First-principles data

formula  space group  system  method  remark  result
(0001)-oriented C40 NbSi2 surface  -  8.8-Å-thick slab  PET-MAD-S 1.6 (machine-learned potential)  -  surface energy 2.25 J/m²
MnNiTe2  P-3m1  -  MACE-MPA-0 (machine-learned potential)  -  formation energy -0.16 eV per atom
trigonal Cd2MnS3  #156  -  mBJ  not the ground state  largest spin moment on one atom 4.334 μB
(100)-oriented tetragonal SnPbSeTe surface  #129  6.6-Å-thick slab  HSE06  -  ionization potential 4.50 eV